Calculated properties

formula	method	remark	ΔE_diss(0 K) [eV]
gas-phase dissociation Te(OiPr)2 → Te(OiPr) + OiPr	r2SCAN-D4//ωB97X-D3(BJ)	not checked against measurements	2.28
gas-phase dissociation Sb(NHMe)3 → Sb(NHMe)2 + NHMe	PBE0-D3(BJ)//ωB97X-D3(BJ)	not checked against measurements	2.50